Simulation summary

amorphous oxide with a metal composition of In:Ga:Zn = 2:1:1, O atom (bonded to 1 In, 2 Ga and 1 Zn; 2.05 Å from the defect) at interstitial H (charge -1; as a hydroxyl; nearest metals Ga at 2.4 Å, Zn at 2.6 Å, Ga at 2.6 Å, Ga at 2.6 Å and In at 2.9 Å)
functional: HSE06 on r2SCAN geometries
remark: such values missed their lab check; a learned potential made the glass; the structure isn't a minimum in HSE06; metals trap two of the electrons, and in HSE06 such forms are almost never as stable as charge +1; includes a lasting rearrangement of the glass; the sign means little, as η is near 1
quadrupole coupling C_Q of ¹⁷O: 2.29 MHz

low-density a-InGaZnO4 (ρ = 5.24 g/cm³), O atom (bonded to 1 In and 2 Ga at 1.85 to 2.18 Å), pristine, quenched model 3
functional: HSE06 on r2SCAN geometries
remark: such values missed their lab check; a learned potential made the glass
quadrupole coupling C_Q of ¹⁷O: 4.52 MHz

amorphous In-Ga-Zn oxide (In:Ga:Zn = 10:1:1), O atom (bonded to 3 In at 2.05 to 2.21 Å), defect-free, quenched sample 1
functional: HSE06 on r2SCAN geometries
remark: such values missed their lab check; a learned potential made the glass
quadrupole coupling C_Q of ¹⁷O: 5.98 MHz

amorphous oxide with a metal composition of In:Ga:Zn = 5:1:3, O atom (bonded to 4 In at 2.14 to 2.45 Å), pristine, quenched model 4
functional: r²SCAN
remark: such values missed their lab check; a learned potential made the glass; the sign means little, as η is near 1
quadrupole coupling C_Q of ¹⁷O: 2.44 MHz
field-gradient asymmetry η: 0.98

amorphous oxide with a metal composition of In:Ga:Zn = 3:1:1, O atom (bonded to 3 In and 1 Ga at 1.89 to 2.20 Å), pristine, quenched model 1
functional: LAK on r2SCAN geometries
remark: such values missed their lab check; a learned potential made the glass
quadrupole coupling C_Q of ¹⁷O: -2.34 MHz

amorphous oxide with a metal composition of In:Ga:Zn = 3:1:2, O atom (of a hydroxyl; neighbours Zn at 1.97 Å (which has 5 O), In at 2.31 Å (5 O), In at 2.34 Å (5 O); H at 0.998 Å; 1.0 Å from the defect) at interstitial H (charge +1; as a hydroxyl; nearest metals Zn at 2.3 Å, Zn at 2.3 Å, In at 2.6 Å, In at 2.9 Å and In at 3.0 Å)
functional: HSE06 on r2SCAN geometries
remark: such values missed their lab check; a learned potential made the glass; the sign means little, as η is near 1
quadrupole coupling C_Q of ¹⁷O: 4.83 MHz
field-gradient asymmetry η: 0.85

amorphous indium-zinc oxide (2:1 In:Zn), O atom (bonded to 2 In and 2 Zn; to 1 In and 2 Zn without the defect; 3.30 Å from the defect) at an O vacancy holding two H (charge +2; as one H on metal and a hydroxyl; the missing O was bonded to 2 In and 2 Zn; nearest metals In at 2.0 Å, Zn at 2.1 Å, In at 2.7 Å, Zn at 3.3 Å and Zn at 3.4 Å)
functional: LAK on r2SCAN geometries
remark: such values missed their lab check; a learned potential made the glass
quadrupole coupling C_Q of ¹⁷O: 3.00 MHz

amorphous oxide with a metal composition of In:Ga:Zn = 1:3:2, O atom (bonded to 2 Ga at 1.81 to 1.82 Å), pristine, quenched model 5
functional: r2SCAN with semicore states
remark: such values missed their lab check; a learned potential made the glass; the sign means little, as η is near 1
quadrupole coupling C_Q of ¹⁷O: -5.18 MHz

amorphous oxide with a metal composition of In:Ga:Zn = 4:2:3, O atom (bonded to 3 In; 2.87 Å from the defect) at interstitial H (charge -1; as H on metal; nearest metals In at 1.7 Å, In at 2.4 Å, In at 3.1 Å, Zn at 3.3 Å and Zn at 3.6 Å)
functional: r²SCAN
remark: such values missed their lab check; a learned potential made the glass; usually not the lowest form at this charge
quadrupole coupling C_Q of ¹⁷O: 5.19 MHz
field-gradient asymmetry η: 0.27

amorphous oxide with a metal composition of In:Ga:Zn = 2:1:3, O atom (bonded to 2 In and 2 Zn; to 1 In and 2 Zn without the defect; 3.07 Å from the defect) at interstitial H (charge -1; as H on metal; nearest metals Zn at 1.6 Å, Zn at 1.7 Å, In at 2.9 Å, In at 3.1 Å and Zn at 3.3 Å)
functional: LAK on r2SCAN geometries
remark: such values missed their lab check; a learned potential made the glass; usually not the lowest form at this charge
quadrupole coupling C_Q of ¹⁷O: -2.54 MHz

amorphous oxide with a metal composition of In:Ga:Zn = 2:2:1, O atom (bonded to 2 In and 1 Ga at 1.80 to 2.10 Å), pristine, quenched model 2
functional: HSE06 on r2SCAN geometries
remark: such values missed their lab check; a learned potential made the glass
quadrupole coupling C_Q of ¹⁷O: 5.43 MHz

amorphous In-Zn oxide (In:Zn = 1:3), O atom (bonded to 2 In and 2 Zn at 1.97 to 2.17 Å), defect-free, quenched sample 1
functional: LAK on r2SCAN geometries
remark: such values missed their lab check; a learned potential made the glass
quadrupole coupling C_Q of ¹⁷O: -1.25 MHz

amorphous oxide with a metal composition of In:Ga:Zn = 2:1:2, O atom (bonded to 3 In; 1.64 Å from the defect) at interstitial H (charge +1; as a hydroxyl; nearest metals In at 2.6 Å, Zn at 2.7 Å, In at 2.7 Å, In at 2.7 Å and In at 2.8 Å)
functional: HSE06 on r2SCAN geometries
remark: such values missed their lab check; a learned potential made the glass; the sign means little, as η is near 1
quadrupole coupling C_Q of ¹⁷O: 4.68 MHz

amorphous indium-gallium oxide (1:1 In:Ga), O atom (bonded to 4 In; 3.53 Å from the defect) at interstitial H (charge -1; as H on metal; nearest metals Ga at 1.5 Å, In at 1.9 Å, In at 3.1 Å, Ga at 3.2 Å and Ga at 3.2 Å)
functional: LAK on r2SCAN geometries
remark: such values missed their lab check; a learned potential made the glass; usually not the lowest form at this charge; the sign means little, as η is near 1
quadrupole coupling C_Q of ¹⁷O: 2.41 MHz

amorphous In-Ga-Zn oxide (In:Ga:Zn = 5:1:6), O atom (bonded to 2 In and 1 Ga at 1.83 to 2.19 Å), defect-free, quenched sample 2
functional: r²SCAN
remark: such values missed their lab check; a learned potential made the glass
quadrupole coupling C_Q of ¹⁷O: 4.65 MHz
field-gradient asymmetry η: 0.68